Calculated properties

ωB97M-V//ωB97X-D3(BJ) gives the gas-phase ion-pair formation e⁻ + HfCp2(OMe) → HfCp2⁺ + OCH3⁻ + e⁻ (remark: not checked against measurements) a 0 K thermochemical threshold energy of 8.83 eV. HSE06 on r2SCAN geometries gives an O vacancy (charge +1) in In-Zn-O in the amorphous phase (In:Zn at. ratio 1:5) (remark: not checked against measurements; a learned potential made the glass; such forms are almost never the stable ones; most sites may ionize in a larger cell) a site-averaged root-mean-square width of the overall ESR hyperfine envelope from In, Ga and H nuclei (11 sites) of 120.6 mT, a SD of the complete ESR hyperfine pattern from In, Ga and H (minimum of 11 sites) of 2.6 mT, a greatest overall electron spin resonance rms line width due to In, Ga and H hyperfine structure among 11 sites of 425.8 mT and a 1σ dispersion across 11 sites of the root-mean-square width of the complete electron paramagnetic resonance spectrum from In, Ga and H hyperfine couplings of 146.9 mT. RPBE on r2SCAN geometries predicts that Se replacing Ti at the I2 fault, (0001) plane, in Ti (titanium) in P63/mmc (remark: not checked against measurements; the reference site may not be converged) has an E_seg at the site nearest the fault plane, negative for binding of -0.432 eV. transition-state theory on HSE06-D3(BJ)//r2SCAN+rVV10 with a ωB97M-V cluster correction predicts that the reaction H* + H* → H2(g) (recombinative desorption) at the two atoms of one dimer (Si-H and Si-H) on H-covered Si(001)-2×1, calculated in a cell of four dimers (1.18 nm² cell) (remark: r2SCAN+rVV10 missed its lab check on barriers) has a base-10 logarithm of the barrier-crossing rate constant in s⁻¹ at 400 °C of -7.5, a base-10 logarithm of the barrier-crossing rate constant in s⁻¹ at 600 °C of -2.7, a base-10 logarithm of the barrier-crossing rate constant in s⁻¹ at 800 °C of 0.3 and a base-10 logarithm of the barrier-crossing rate constant in s⁻¹ at 1000 °C of 2.4. r2SCAN+rVV10 predicts that Ti,C-codoped wurtzite AlN with 8.33% of the cation sites occupied by Ti and 8.33% of the anion sites by C (fully relaxed Al44Ti4C4N44 supercell, one special quasi-random structure) has a crystal volume per cation-sublattice site of 21.21 Å3, a lattice parameter ratio c/a of 1.586 and a ⟨u⟩ of 0.3843. PBEsol on r2SCAN+rVV10 geometries gives the short-circuited Pt/PbTiO3/Pt heterostructure (tetragonal P4mm film, all layers (001)-oriented) (17 cation planes thick, ending in PbO, fcc Pt strained to fit the film, abrupt single-domain model, with Ca in place of all the outermost cations at its top interface, polarized away from the top interface) (remark: not checked against measurements) an out-of-plane electric field in the film (negative when opposite to the polarization) of -1.3 MV/cm. rev-vdW-DF2//r2SCAN+rVV10 predicts that the reaction O-H* + Hf(NEtMe)4 → O-Hf(NEtMe)3* + HNEtMe (first ligand exchange) on OH-terminated α-cristobalite SiO2(101), 4.9 single SiOH/nm² (1.63 nm² surface cell) (remark: r2SCAN+rVV10 missed its lab check on barriers; a barrierless path may exist; a lower path may exist) has a transition-state energy relative to the adsorbed state of 0.02 eV and a transition-state energy relative to the separated reactants of -1.11 eV. r2SCAN+rVV10 gives the removal of one surface atom as Cu(g) on Cu(110) slab, initially bare, with N surface coverage of 2.8 atoms per square nanometre (0.72 nm² surface cell) (remark: not checked against measurements; an upper bound) a lowest-energy removal cost among the sites examined, any ligands taken off the surface of 4.79 eV.